{"compound": "Ca2Au2AsP", "space_group": "P-6m2", "method": "r2SCAN meta-GGA", "nearest neighbours (Au–As) [Å]": 2.51, "nearest neighbours (Au–P) [Å]": 2.51, "nearest neighbours (Ca–Au) [Å]": 3.18}
{"compound": "Fr2Cd2Te2S", "space_group": "C2/m", "method": "r2SCAN+rVV10", "nearest neighbours (Cd–S) [Å]": 2.48, "nearest neighbours (Cd–Te) [Å]": 2.87, "nearest neighbours (Fr–S) [Å]": 3.48}
{"compound": "Y3Au7Ge4", "space_group": "C2/m", "method": "r2SCAN meta-GGA", "nearest neighbours (Au–Ge) [Å]": 2.51, "nearest neighbours (Y–Au) [Å]": 3.08, "nearest neighbours (Y–Ge) [Å]": 3.08}
{"compound": "ordered Hf0.5Ti0.5P", "space_group": "#186", "method": "r2SCAN meta-GGA", "nearest neighbours (Ti–P) [Å]": 2.45, "nearest neighbours (Hf–P) [Å]": 2.55}
{"compound": "CaPt2Sn", "space_group": "#194", "method": "r2SCAN meta-GGA", "nearest neighbours (Pt–Sn) [Å]": 2.73, "nearest neighbours (Ca–Pt) [Å]": 3.02}
{"compound": "Rh3CuB2", "space_group": "C2/m", "method": "r2SCAN meta-GGA", "nearest neighbours (B–B) [Å]": 1.99, "nearest neighbours (Rh–B) [Å]": 2.06, "nearest neighbours (Cu–B) [Å]": 2.35}
{"compound": "CrOSe", "space_group": "#12", "method": "r2SCAN meta-GGA", "nearest neighbours (Cr–O) [Å]": 1.98, "nearest neighbours (Se–Se) [Å]": 2.36}
{"compound": "Sc2CrSi2", "space_group": "#12", "method": "r2SCAN meta-GGA", "nearest neighbours (Si–Si) [Å]": 2.39, "nearest neighbours (Cr–Si) [Å]": 2.41, "nearest neighbours (Sc–Si) [Å]": 2.77}
{"compound": "C12H15N3O7S", "space_group": "#4", "method": "r2SCAN+rVV10", "nearest neighbours (O–S) [Å]": 1.46}
{"compound": "NaGe3AsP2", "space_group": "#26", "method": "r2SCAN meta-GGA", "nearest neighbours (Ge–P) [Å]": 2.32, "nearest neighbours (Ge–As) [Å]": 2.43, "nearest neighbours (Na–P) [Å]": 2.96}
{"compound": "LaRhP", "space_group": "#194", "method": "r2SCAN meta-GGA", "nearest neighbours (Rh–P) [Å]": 2.38, "nearest neighbours (La–Rh) [Å]": 3.18}
{"compound": "Cu9Se8", "space_group": "#1", "method": "r2SCAN meta-GGA", "nearest neighbours (Cu–Se) [Å]": 2.33}
{"compound": "TlBiCl4", "space_group": "C2/c", "method": "r2SCAN+rVV10", "nearest neighbours (Bi–Cl) [Å]": 2.61, "nearest neighbours (Tl–Cl) [Å]": 3.16}
{"compound": "Tl3Dy2SbTe6", "space_group": "#12", "method": "r2SCAN+rVV10", "nearest neighbours (Sb–Te) [Å]": 3.07, "nearest neighbours (Dy–Te) [Å]": 3.08, "nearest neighbours (Tl–Te) [Å]": 3.41}
{"compound": "RbCrGeS3", "space_group": "#11", "method": "r2SCAN meta-GGA", "nearest neighbours (Ge–S) [Å]": 2.30, "nearest neighbours (Cr–S) [Å]": 2.37, "nearest neighbours (Rb–S) [Å]": 3.32}
{"compound": "CuAu2Zn6", "space_group": "C2/m", "method": "r2SCAN meta-GGA", "nearest neighbours (Zn–Zn) [Å]": 2.64, "nearest neighbours (Cu–Zn) [Å]": 2.66, "nearest neighbours (Au–Zn) [Å]": 2.68}
{"compound": "Li2CoSi2O6", "space_group": "#43", "method": "r2SCAN+U", "nearest neighbours (Si–O) [Å]": 1.60, "nearest neighbours (Li–O) [Å]": 1.89, "nearest neighbours (Co–O) [Å]": 1.95}
{"compound": "Pt2RhAl", "space_group": "#69", "method": "r2SCAN meta-GGA", "nearest neighbours (Rh–Al) [Å]": 2.49, "nearest neighbours (Pt–Al) [Å]": 2.51}
{"compound": "CsSm2AgS4", "space_group": "#63", "method": "r2SCAN+rVV10", "nearest neighbours (Ag–S) [Å]": 2.49, "nearest neighbours (Sm–S) [Å]": 2.79, "nearest neighbours (Cs–S) [Å]": 3.29}
{"compound": "CaBiIn2Te4", "space_group": "#10", "method": "r2SCAN+rVV10", "nearest neighbours (Ca–Te) [Å]": 3.16, "nearest neighbours (Bi–Te) [Å]": 3.17, "nearest neighbours (In–Te) [Å]": 3.17}
{"compound": "HfTi5", "space_group": "#189", "method": "r2SCAN meta-GGA", "nearest neighbours (Ti–Ti) [Å]": 2.89, "nearest neighbours (Hf–Ti) [Å]": 2.96}
{"compound": "BaSr2Al", "space_group": "#123", "method": "r2SCAN meta-GGA", "nearest neighbours (Sr–Al) [Å]": 3.44, "nearest neighbours (Ba–Ba) [Å]": 4.04}
{"compound": "Rb4K2SbAs", "space_group": "#187", "method": "r2SCAN+rVV10", "nearest neighbours (K–As) [Å]": 3.46, "nearest neighbours (K–Sb) [Å]": 3.46, "nearest neighbours (Rb–Rb) [Å]": 3.55, "nearest neighbours (Rb–As) [Å]": 3.60}
{"compound": "Pd2CuZn3", "space_group": "P4/mmm", "method": "r2SCAN meta-GGA", "nearest neighbours (Cu–Zn) [Å]": 2.53, "nearest neighbours (Pd–Zn) [Å]": 2.62}